DFT results

HISS run on an O vacancy with added 2 F near the interface of amorphous SiO2 on amorphous InGaZnO4, 3.1 Å into the amorphous InGaZnO4 from interface 2 (remark: one site in one model; not checked against measurements) finished: energy required to remove 2 F as free atoms, with the charge staying at 0 = 9.44 eV, passivation energy gain relative to 2 free F atoms (positive = bound), for the Fermi level at EC in a-InGaZnO4 = 9.44 eV